Formula & Space group & Case & Theory & Calculated electronic band gap [eV] \\
\hline
Si2Te & Cmcm & - & DFT-HSE06 & 0.12 \\
NaNbO2 & P63/mmc & start: r²SCAN & GW (G0W0 from r2SCAN) & 2.34 \\
ZnAlSbTe & R3m & - & DFT-HSE06 & 2.00 \\
ScCrGe2 & Pbam & - & r2SCAN+rVV10 & 0.00 \\